Simulation summary

| crystal | space group | system | theory | remark | lowest zone-centre optic mode frequency (negative when imaginary) [cm-1] |
|---|---|---|---|---|---|
| Ti3Ru2In3 | P-62m | - | SevenNet-0 (machine-learned potential) | - | 49.36 |
| ordered Cd0.8Hg0.2S0.8Te0.2 | Cm | - | SevenNet-0+D3(BJ) (machine-learned potential) | - | 25.92 |
| MoMnCrO6 | P312 | - | MACE-MPA-0 (machine-learned potential) | not the ground state | 79.62 |
| ordered Mg0.5Zn0.5PbTe2 | Pmm2 | - | PET-OMAD-S (machine-learned potential) | - | 21.61 |
| WPd12 | Im-3 | - | PET-OMat-S (machine-learned potential) | - | 78.65 |
| AIS | P3m1 | - | PET-OMAD-S (machine-learned potential) | - | 26.37 |
| TiAu6Sn | C2/m | - | PET-OMAD-S (machine-learned potential) | - | 48.36 |
| V3IrN | Pm-3m | - | r²SCAN | - | 129.0 |
| C16H30Si2 | P-1 | external pressure of 2 GPa | r2SCAN+D3(BJ) | - | 70.43 |
| B4Al3NAs6 | R3m | - | PET-OMat-S (machine-learned potential) | - | -287.9 |
| La3Zn4Si2 | P-62m | - | PBEsol | - | 78.62 |
| RhCuAl2 | P4/mmm | - | PBEsol | - | 134.7 |
| SrGaSiH | P3m1 | under biaxial strain of +1.2% in the (10-10) plane | HSE06 | - | 120.7 |
| Nb3WTi2C6 | C2/m | - | SevenNet-0 (machine-learned potential) | - | 83.94 |
| Hf2Pd2GaBi | P-4m2 | - | PBEsol | - | 86.30 |
| Zr4MoCN4 | Imm2 | - | MACE-MPA-0 (machine-learned potential) | - | 86.30 |
| ordered In0.5Sc0.5BN2 | P3m1 | - | LDA | - | -57.19 |
| copper thiophosphate | P-43m | - | PET-OMAD-S (machine-learned potential) | - | 79.32 |
| MoFe8 | I4/mmm | - | PET-OMat-S (machine-learned potential) | - | 109.4 |
| cesium hexachlorotantalate(V) | F-43m | - | PET-OMat-S (machine-learned potential) | - | 26.92 |
| strontium arsenide | R-3c | - | r²SCAN | - | 72.08 |
| Zn5HgS4Se2 | P3m1 | - | Stillinger-Weber (force field) | - | 37.09 |
| Sc2Ag2Cu2InSn | P-4m2 | - | HSE06 | - | 39.39 |
| BaNiC2O6 | R-3m | - | MACE-MPA-0 (machine-learned potential) | not the ground state | -94.44 |